DFT results

Calculations on rutile-type iridium dioxide (geometry optimized at the r²SCAN level) with PBEsol + Boltzmann transport with a constant mean free path (remark: the same calculation in r2SCAN missed its lab check) yield an ordinary Hall effect (OHE) coefficient in a weak a-axis magnetic field at 295 K (negative for electrons) of 1.61 ×10⁻¹⁰ m³/C, a low-field ordinary Hall coeff. (295 K, B ∥ c, n-type negative) of -0.925 ×10⁻¹⁰ m³/C and a directional mean of the ordinary Hall coefficient for ω$_{cτ}$ ≪ 1 at 295 K (R$_H$ < 0 for electrons) of 0.768 ×10⁻¹⁰ m³/C. With LAK + Boltzmann transport with a constant mean free path, we obtain for La$_2$Ir$_3$Ge$_5$ [Ibam] (structure optimized with r2SCAN, axes chosen so that b > a > c) (remark: the same calculation in r2SCAN missed its lab check) an ordinary Hall effect (OHE) coefficient in a weak a-axis magnetic field at 295 K (negative for electrons) of 3.08 ×10⁻¹⁰ m³/C, a weak-field ordinary Hall coefficient at 295 K with the magnetic field along the b axis of -6.57 ×10⁻¹⁰ m³/C, a low-field ordinary Hall coeff. (295 K, B ∥ c, n-type negative) of 11.1 ×10⁻¹⁰ m³/C and a directional mean of the ordinary Hall coefficient for ω$_{cτ}$ ≪ 1 at 295 K (R$_H$ < 0 for electrons) of 2.52 ×10⁻¹⁰ m³/C.